fcc Cu Σ5(310)[001] symmetric tilt grain boundary with substitutional Cl, GB coverage: 1 Cl/(0.20 nm²), loading: tension along the GB normal, T: 0 K, lateral lattice: fixed, bicrystal: 40 sites, min. width: 3.6 Å, GB spacing: 12 Å
functional: r2SCAN
remark: a rearranged structure's, as its atoms slid first
average transverse stress at the stress maximum along the load axis, positive in tension: 5.6 GPa
in-plane shear stress on the boundary at peak normal stress: 0.1 GPa